K2CuTaO4 (P4/mmm)
functional: HSE
theoretical minimum direct band gap: 3.36 eV
theoretical electronic band gap Eg with SOC included: 3.12 eV

Rb2CuSb (Cmcm)
functional: HSE
theoretical minimum direct band gap: 1.75 eV
density: 4.00 g/cm^3
energy above the lowest-energy combination of other phases: -32 meV per atom